| compound | symmetry | functional | remark | total magnetic moment per atom [μB/atom] |
|---|---|---|---|---|
| Mg4HgS5 | P-3m1 | r2SCAN+rVV10 | - | 0.00 |
| Sc2IBr2 | C2/m | HSEsol | - | 0.00 |
| AsCl₇ | No. 11 | r2SCAN+rVV10 | - | 0.00 |
| SrRu₆As₄ | No. 187 | GGA-PBE | - | 0.00 |
| AuVS₂ | No. 166 | r²SCAN | - | 0.00 |
| DyPdAl | P-62m | GGA-PBE | 4f moments left out | 0.00 |
| Ca2NBr | R-3m | r2SCAN+rVV10 | - | 0.00 |
| Lu2Co7Pd5 | I4/mmm | r²SCAN | the magnetic order is undecided | 0.95 |
| AgCuS (silver copper sulfide) | No. 198 | r²SCAN | - | 0.00 |
| Ag₂ScVS₄ | No. 12 | r²SCAN | - | 0.25 |
| Tl₃AsS₄ | No. 217 | r2SCAN+rVV10 | - | 0.00 |
| Tl₂Pb₂Te₃ | No. 82 | DFT-LDA | - | 0.00 |
| Nb4Rh3B3 | Pm-3m | r²SCAN | - | 0.00 |
| PtO₂ (platinum(IV) oxide) | No. 87 | r2SCAN+rVV10 | - | 0.00 |
| BeTe (beryllium telluride) | No. 186 | r²SCAN | - | 0.00 |
| Na2PbSiO5 | P4/nmm | r²SCAN | - | 0.00 |